First-principles data

TaSi2, (0001) film, approximately 9 Å thick, with Hf on the outermost Ta sites by DFT-PBEsol → DOS within ~0.2 eV of E_F 0.599 states/eV per atom
NiAgCu4 (Cm) by RPBE → DOS within ~0.2 eV of E_F 0.433 states/eV per atom
AlBNAs (Cm), (010)-oriented surface, film thickness 3.9 Å by DFT-r2SCAN → DOS within ~0.2 eV of E_F 0.434 states/eV per atom
MgTaN2 (P4/mmm) by DFT (LDA) → DOS within ~0.2 eV of E_F 0.178 states/eV per atom, average Fermi velocity 9.392 10⁵ m/s
LiNiO2 (C2/m), (100)-oriented surface, film thickness 7.1 Å by DFT (LDA) → DOS within ~0.2 eV of E_F 0.575 states/eV per atom, spin polarization ratio near the Fermi energy -51.54 %, max. atomic spin moment m_s 0.595 μ_B
GdPt3, (111) film, approximately 9 Å thick, with La on the outermost Gd sites by DFT-PBEsol → DOS within ~0.2 eV of E_F 0.927 states/eV per atom, spin polarization ratio near the Fermi energy 1.04 %, max. atomic spin moment m_s 6.904 μ_B
CoNiGeSi (P4mm), (110)-oriented surface, film thickness 6.6 Å by optB88-vdW → DOS within ~0.2 eV of E_F 0.651 states/eV per atom
FeSi-type PtAl, (001)-oriented surface, film thickness 9.8 Å by DFT-PBEsol → DOS within ~0.2 eV of E_F 0.297 states/eV per atom
TiPd2Zn (P4/mmm), (110)-oriented surface, film thickness 9.1 Å by DFT-PBEsol (remark: doubtful) → DOS within ~0.2 eV of E_F 0.815 states/eV per atom
Li2F (P-3m1), (11-20) surface, 5.8 Å film by DFT-r2SCAN → DOS within ~0.2 eV of E_F 0.142 states/eV per atom
MnFeNi2 (Pmmm) by WC → DOS within ~0.2 eV of E_F 1.837 states/eV per atom, average Fermi velocity 1.471 10⁵ m/s, spin polarization ratio near the Fermi energy 2.46 %, max. atomic spin moment m_s 3.084 μ_B
FeCoTe2 (P-4m2), sheet, 3-layer slab by DFT-r2SCAN (remark: doubtful) → DOS within ~0.2 eV of E_F 0.627 states/eV per atom
L12 LaSn3 by PW91 (remark: doubtful) → DOS within ~0.2 eV of E_F 0.533 states/eV per atom, average Fermi velocity 6.808 10⁵ m/s
CoNiCu (I4mm), (110) surface, 8.7 Å film by DFT-PBEsol → DOS within ~0.2 eV of E_F 0.998 states/eV per atom, spin polarization ratio near the Fermi energy -65.99 %, max. atomic spin moment m_s 1.863 μ_B
SrPtGe3 (I4mm) by DFT-PBEsol → DOS within ~0.2 eV of E_F 0.325 states/eV per atom
MnP-type NiSi (Pnma), (001)-oriented surface, film thickness 11.1 Å by vdW-DF-cx → DOS within ~0.2 eV of E_F 0.380 states/eV per atom
AlCu, (100) film, approximately 11 Å thick, with In on the outermost Al sites by DFT (LDA) → DOS within ~0.2 eV of E_F 0.317 states/eV per atom
ZrSnS2Se2 (P2/m), sheet, 3-layer slab by PBE+D3(BJ) (remark: doubtful) → DOS within ~0.2 eV of E_F 0.157 states/eV per atom
AcH2 (Fm-3m), (111)-oriented surface, film thickness 13.5 Å by DFT-r2SCAN → DOS within ~0.2 eV of E_F 0.304 states/eV per atom
R8 Ge, (11-20)-oriented surface, 17.3-Å-thick slab passivated with hydrogen by DFT-PBEsol (remark: doubtful) → DOS within ~0.2 eV of E_F 0.039 states/eV per atom
Ti2Mo2CN (I-4m2), (100)-oriented surface, film thickness 4.2 Å by DFT-PBEsol → DOS within ~0.2 eV of E_F 0.755 states/eV per atom
Al (R-3m), (10-11)-oriented surface, film thickness 5.8 Å by DFT-PBEsol → DOS within ~0.2 eV of E_F 0.659 states/eV per atom
Ti2HfCN2 (P-3m1), (10-10)-oriented surface, film thickness 10.6 Å by DFT (LDA) → DOS within ~0.2 eV of E_F 0.373 states/eV per atom
TiSnS2Se2 (P2/m) by DFT-PBEsol → DOS within ~0.2 eV of E_F 0.256 states/eV per atom
L10 NiFe (P4/mmm), (101) surface, 8.2 Å film by DFT-PBE → DOS within ~0.2 eV of E_F 0.924 states/eV per atom, spin polarization ratio near the Fermi energy -64.97 %, max. atomic spin moment m_s 2.834 μ_B
delta-WN (P-6m2), (11-20) surface, 10.0 Å film by r²SCAN+rVV10 → DOS within ~0.2 eV of E_F 0.392 states/eV per atom
TiTaGe2Si2 (F222), (110)-oriented surface, film thickness 8.4 Å by DFT-r2SCAN → DOS within ~0.2 eV of E_F 0.558 states/eV per atom
HfCoNiSi2 (I-4m2), (100) surface, 7.5 Å film by DFT-PBEsol → DOS within ~0.2 eV of E_F 0.775 states/eV per atom
Hf3S2Se2Te2 (C2/m) by DFT-r2SCAN → DOS within ~0.2 eV of E_F 0.090 states/eV per atom
NiAgIn4 (I422), (100)-oriented surface, film thickness 10.2 Å by DFT-PBE → DOS within ~0.2 eV of E_F 0.475 states/eV per atom
Sn2Si3C2Ge3 (R3m), (11-20)-oriented surface, film thickness 7.5 Å by DFT-r2SCAN (remark: doubtful: the average over energy may be far from the value at the Fermi level itself, and can even change the other way) → DOS within ~0.2 eV of E_F 0.233 states/eV per atom
Cu (Fm-3m), (110) surface, 10.1 Å film by DFT-PBEsol → DOS within ~0.2 eV of E_F 0.312 states/eV per atom